Simulation summary

[HSE06 hybrid DFT] KCrH2F6 (C2/c): largest absolute integrated magnetization in any Cr atomic sphere = 2.40 Bohr magnetons
[HSE06 hybrid DFT] CrV2O6 (P-1): largest absolute integrated magnetization in any Cr atomic sphere = 2.40 Bohr magnetons, largest absolute integrated magnetization in any V atomic sphere = 0.74 Bohr magnetons
[HSE06 hybrid DFT] Na2Ni2CoO6 (C2/m): largest absolute integrated magnetization in any Co atomic sphere = 0.94 Bohr magnetons, largest absolute integrated magnetization in any Ni atomic sphere = 0.91 Bohr magnetons, largest absolute integrated magnetization in any O atomic sphere = 0.12 Bohr magnetons
[HSE06 hybrid DFT] Sr3NbO6 (P2_1/c): largest absolute integrated magnetization in any O atomic sphere = 0.26 Bohr magnetons